Calculated properties

formula & space group & case & functional & remark & result \\
\hline
zircon-type hafnium orthosilicate & - & Zn_Hf center, charge -1, spin 1/2, about Cs symmetry, nucleus: O with 1 Si at 1.67 Å and 1 Hf at 2.16 Å, with the most spin & PBEsol on HSE06 geometries & this charge is never the stable one & isotropic ¹⁷O hyperfine coupling a -21.4 MHz; axial ¹⁷O hyperfine coupling b (A∥ = a + 2b) -73.6 MHz; quadrupole coupling eQVzz/h of ¹⁷O -7.19 MHz; net spin on the atom (in its Voronoi cell) 0.482 electrons \\
interstitial H in a non-crystalline In-W-Zn mixed oxide (In:W:Zn = 3:1:2 by moles of metal) & - & S4 (155-atom structural model) & HSE06 (relaxed in HSE06) & a learned potential made the glass; the activation energy is too high, to judge by measurements on In-Ga-Zn oxides & long-range migration barrier from the deepest site (charge +1) 1.56 eV \\
monoclinic hafnia & P2₁/c & Al_Hf-Ta_Hf complex, charge +1, spin 1/2, about C1 symmetry, nucleus: Hf with 7 O at 2.03 to 2.28 Å, 2.28 Å from the atom with the most spin & DD-PBE0 on HSE06 geometries & a lower, rearranged state exists & net spin on the atom (in its Voronoi cell) -0.011 electrons \\
cubic titanium mononitride & Fm-3m & Hf in solid solution, chemical potentials bounded by the elemental phases or spontaneous vacancy formation, competing compounds not considered & PBEsol on r²SCAN geometries & the same calculation in r2SCAN missed its lab check & equilibrium activation energy of diffusion by Ti vacancies, from its most stable site (Ti-rich) 7.17 eV; equilibrium activation energy of diffusion by Ti vacancies, from its most stable site (N-rich) 4.63 eV \\
bare Ta(110) & - & surface Ta atom (bonded to 10 Ta, and to 2 N of the adsorbate; 0.1 Å below the adsorbate-free surface's top heavy atom; one of 2 alike) beside reacted N2O (split into N2 (on Ta) and O (on Ta)), coverage 0.81 per nm² & r²SCAN on r²SCAN+rVV10 geometries & other products may be lower & Bader charge of Ta (ground state) 0.50 e; Bader charge of Ta (with the core hole, counting its charge) -0.18 e \\
gaseous InMeI & - & name: iodo(methyl)indium & binary-encounter-Bethe (BEB) theory on G0W0 levels//ωB97X-D3(BJ) & this method missed its lab check & peak total electron-impact ionization cross section 13.8 Å² \\
beta-gallium(III) oxide & C2/m & N_O-Zn_Ga complex, charge +3, spin 1/2, on the Ga site with 4 O at a mean 1.84 Å and the O site with 3 Ga at a mean 1.91 Å, about Cs symmetry, nucleus: O with 3 Ga at 1.78 to 1.99 Å, 4.22 Å from the atom with the most spin, mean of 2 alike & r²SCAN on HSE06 geometries & in a test radical the isotropic part was over 25% off the all-electron value & isotropic ¹⁷O hyperfine coupling a -3.08 MHz; axial ¹⁷O hyperfine coupling b (A∥ = a + 2b) -1.17 MHz \\
Fd-3m diamond containing 2.8×10²¹ cm⁻³ of substitutional Sb (1.56% of all C sites) & - & periodic neutral impurities, r2SCAN lattice of the undoped host, spin-orbit coupling neglected & TASK on r²SCAN geometries & not checked against measurements & shift of the valence band edge on doping (aligned at the host's cores) 0.147 eV; spectral weight kept by the valence band edge 89 %; share of the valence band edge on Sb 6.9 %; shift of the conduction band edge on doping (aligned at the host's cores) -0.184 eV; spectral weight kept by the conduction band edge 94 %; share of the conduction band edge on Sb 9.1 % \\
Q³ α-cristobalite SiO₂(101) surface (4.9 SiOH nm⁻²) & - & band of the umbrella of CH3 bonded to Si (3 modes per cell) at the reacting site after the step Hf-O-H* + SiMe3(NMe2) → Hf-O-SiMe3* + HNMe2 (earlier: HfCl4 binds at O-H and loses Cl as HCl, then H2O replaces the grafted group's Cl with OH, releasing HCl (three times)), cell area 1.6 nm² & r²SCAN+rVV10 & not checked against measurements; the product may have lower forms & infrared intensity (per cell, field normal to the surface) 48 km/mol \\
amorphous indium zinc oxide with an atomic In:Zn ratio of 1:2 & - & O atom (bonded to 1 In and 3 Zn at 1.95 to 2.16 Å), defect-free, melt-quenched sample 6 & HSE06 on r²SCAN geometries & such values missed their lab check; a learned potential made the glass & quadrupole coupling C_Q of ¹⁷O 2.33 MHz \\
a Ge dangling bond (backed by three Ge) near the interface of GeO2 on Ge(001) & - & 1.5 Å into the Ge from interface 2, total charge 0, reaction: Ge• + HCl → Ge-Cl + H & r²SCAN+rVV10 & one path at one site in one model; an end point may not be fully relaxed; not checked against measurements & reaction energy from separated reactants to separated products 1.56 eV \\
bare CoSi2(111), ending in a Si-Co-Si trilayer & - & ordered monolayer of the amine C12H27N (R-NH2 → RNH2*, R = dodecyl) & BEEF-vdW on rev-vdW-DF2 geometries & this kind of calculation missed its lab check; at one density or more, not every molecule is bonded to the surface & packing density with the lowest energy per molecule (out of 3.28, 4.1 and 5.47) 4.10 molecules/nm² \\
zinc-blende AlP & F-43m & Cr on Al's site, charge +1, 2 unpaired electrons, no free-carrier scattering, 1e20 defects/cm³ & r²SCAN + T-matrix and Boltzmann transport & this method missed its lab check on dopants that give free carriers; the defect's scattering is probably a little low; leaves out scattering by the defect's spin or reorientation & lattice thermal conductivity at 200 K 101 W/(m K); lattice thermal conductivity at 400 K 51.1 W/(m K); lattice thermal conductivity at 600 K 34.5 W/(m K) \\
the gas-phase dissociative ionization e⁻ + Sc(NH2)(OiPr)2 → Sc(NH2)(OiPr)⁺ + OiPr + 2 e⁻ & - & - & B2GP-PLYP-D3(BJ)//ωB97X-D3(BJ) & not checked against measurements & thermochemical threshold energy at 0 K 10.81 eV \\
amorphous In-Zn oxide (In:Zn = 5:1) & - & O atom (bonded to 4 In and 1 Zn; 3.44 Å from the defect) at an O vacancy holding one H (charge +1; as H on metal; the missing O was bonded to 2 In and 1 Zn; nearest metals Zn at 1.9 Å, In at 2.2 Å, In at 2.5 Å, Zn at 3.2 Å and In at 3.2 Å) & DFT-r2SCAN & not checked against measurements; a learned potential made the glass; without the cell's charged background, about 0.2 eV higher per unit of positive charge; with the core hole its sign may differ & initial-state O 1s binding-energy shift (relative to its element's mean in the defect-free film) 0.26 eV; initial-state O 1s binding-energy shift (relative to the same atom without the defect) 0.08 eV \\
an O vacancy with added 2 H near the interface of SiO2 on relaxed Si0.5Ge0.5(001) & - & 0.0 Å into the amorphous SiO2 from interface 1 & DFT-HSE06 & one site in one model; one charge is only metastable; the passivant doesn't stay bonded at the defect; this method missed its lab check & transition level above valence band of Si0.5Ge0.5 (+2/0) -1.46 eV; transition level above valence band of Si0.5Ge0.5 (+1/0) -2.97 eV \\
copper dialuminide & #140 & Cl-O pair (Cl off-centre on a vacant Al site and interstitial O), θ phase structure, 96-site supercell, 4.26 Å apart, sharing no host neighbours, Cl beside 3 Al, O beside 4 Al & PBEsol on rescaled r²SCAN geometries & not checked against measurements; the lone Cl has another site of nearly the same energy; may include binding to the vacancy beside Cl & binding energy (positive if they attract) 0.184 eV \\
diamond-cubic Ge & Fd-3m & Ir on Ge's site, at the measured lattice, charge -1, atom: Ge with 1 Ir at 2.37 Å and 3 Ge at 2.43 Å, 2.4 Å from the defect & r²SCAN ΔSCF & such values missed their lab check; the ground state's spin is unsure; one k-point can split like atoms by about 0.3 eV & core-level Ge 2p binding-energy shift (relative to the perfect crystal) -0.83 eV; initial-state part of the Ge 2p shift (relative to the perfect crystal) -0.78 eV; final-state (screening) part of the Ge 2p shift (relative to the perfect crystal) -0.05 eV \\
scandium and phosphorus co-doped HfO₂, monoclinic P21/c polymorph, 3.12% and 3.12% of cation sites respectively & - & cell and ions relaxed to zero stress, single Hf₃₀ScPO₆₄ SQS cell & DFT-PBEsol & - & mean static permittivity (at fixed strain) 17.8; lowest principal static permittivity (at fixed strain) 15.3; middle principal static permittivity (at fixed strain) 18.2; highest principal static permittivity (at fixed strain) 19.9 \\
Mo(N(CH₃)₂)4 adsorbed on the (321) face of molybdenum precovered with 7.2 carbon atoms per square nanometre & - & surface cell area 1.67 nm² & r²SCAN+rVV10//rev-vdW-DF2 & the same calculation in rev-vdW-DF2 missed its lab check on clean surfaces; the surface itself rearranges; an adsorbed state may be short-lived & adsorption energy (negative if bound) -4.94 eV \\
adsorbate-free rutile TiO₂(110) & - & band of the Mo-O stretch of O bonded to Mo (one mode per cell) at the reacting site after the step MoO2Cl2 → MoO2Cl* + Cl*, cell area 1.1 nm² & rev-vdW-DF2 & the product may have lower forms & mean length of the stretching bonds 1.681 Å \\
CHCCHCO* dissociation into CHCCH* and CO* on Rh(100) & - & - & r²SCAN+rVV10//rev-vdW-DF2 & the same calculation in rev-vdW-DF2 missed its lab check & activation barrier from the adsorbed reactant 0.65 eV; energy of the transition state relative to the gas-phase reactant -4.37 eV \\
hexagonal lanthana & - & Ge_La-Si_La complex, ground-state configuration in each charge state & DD-r²SCAN & not checked against measurements & lowest principal value of the elastic dipole (positive if it expands the crystal) (charge 0) -21.5 eV; middle principal value of the elastic dipole (positive if it expands the crystal) (charge 0) -15.8 eV; highest principal value of the elastic dipole (positive if it expands the crystal) (charge 0) 1.4 eV \\
β-Si₃N₄(0001) slab capped with 6.0 NH₂/nm² and 6.0 NH/nm² & - & etch step (*N)2(*NH)Si(OCH3) + HF(g) → (*N)2SiF(OCH3)···*NH2 (HF adding across the Si-N back bond (to *NH)), 1.50 nm² surface cell & RPBE//r²SCAN+rVV10 & not checked against measurements & adsorption energy before reaction (negative if bound) -0.54 eV \\